Simulation summary

NaSnC6 (P-1, No. 2) | r²SCAN+rVV10 | formation energy ΔEcp relative to the most competing phases 18 meV atom⁻¹ | electronic DOS g(EF) 0.09 per eV per atom
CsCdSb (P-6m2, No. 187) | HSEsol | formation energy ΔEcp relative to the most competing phases 19 meV atom⁻¹
Mg2(SO4)(TeO3) (P1, No. 1) | DFT (r2SCAN) | formation energy ΔEcp relative to the most competing phases 52 meV atom⁻¹
CsBa2InPa2O9 (P-3m1, No. 164) | DFT (r2SCAN) | formation energy ΔEcp relative to the most competing phases 11 meV atom⁻¹
Ti4Ni3 (P6/mmm, No. 191) | DFT (r2SCAN) | formation energy ΔEcp relative to the most competing phases 30 meV atom⁻¹ | electronic DOS g(EF) 0.90 per eV per atom
LuInF6 (R-3, No. 148) | r²SCAN+U | formation energy ΔEcp relative to the most competing phases 39 meV atom⁻¹
Na5Cu2Ni3O10 (C2/m, No. 12) | r²SCAN+U | formation energy ΔEcp relative to the most competing phases 23 meV atom⁻¹
MoB2O6 (Pmn21, No. 31) | DFT (r2SCAN) | formation energy ΔEcp relative to the most competing phases 33 meV atom⁻¹
ZnNi3Fe2O8 (Cm, No. 8) | DFT (r2SCAN) | formation energy ΔEcp relative to the most competing phases 29 meV atom⁻¹ | electronic DOS g(EF) 0.17 per eV per atom
CoCr5S8 (I-4m2, No. 119) | DFT (r2SCAN) | formation energy ΔEcp relative to the most competing phases 18 meV atom⁻¹
Tm3Lu3AuBi2 (P-62m, No. 189) | DFT (r2SCAN) | formation energy ΔEcp relative to the most competing phases 31 meV atom⁻¹ | electronic DOS g(EF) 0.83 per eV per atom
ZnMn2O4 (I41/amd, No. 141) | r²SCAN+U | formation energy ΔEcp relative to the most competing phases -33 meV atom⁻¹
Hf2SnO6 (Pbcn) | DFT (r2SCAN) | formation energy ΔEcp relative to the most competing phases 28 meV atom⁻¹
BiAl4Se5 (Pmm2, No. 25) | r²SCAN+rVV10 | formation energy ΔEcp relative to the most competing phases 16 meV atom⁻¹
LiCoSeCl (P4/nmm) | r²SCAN+rVV10 | formation energy ΔEcp relative to the most competing phases 91 meV atom⁻¹ | electronic DOS g(EF) 0.35 per eV per atom
RbMgAs (P-6m2) | DFT (r2SCAN) | formation energy ΔEcp relative to the most competing phases 153 meV atom⁻¹